{"formula": "Y2PdAu3Ga4", "sg": "P-4m2, #115", "xc": "PET-OMat-S (machine-learned potential)", "softest optical mode frequency at q = 0 (negative if unstable) [cm^-1]": 39.69}
{"formula": "Mg4Co2NiZn", "sg": "R-3m, #166", "xc": "SevenNet-l3i5 (machine-learned potential)", "softest optical mode frequency at q = 0 (negative if unstable) [cm^-1]": 75.24}
{"formula": "Sc4Ru", "sg": "R-3m", "xc": "PBEsol", "softest optical mode frequency at q = 0 (negative if unstable) [cm^-1]": 112.0, "power reflection coefficient at 589 nm [%]": 49.88, "optical constant n at 589 nm": 3.577, "absorption index k at 589 nm": 2.757, "optical constant n at 193 nm": 0.893, "absorption index k at 193 nm": 1.941}
{"formula": "KVHFI2", "sg": "Pmmm", "xc": "SevenNet-0 (machine-learned potential)", "softest optical mode frequency at q = 0 (negative if unstable) [cm^-1]": 32.75}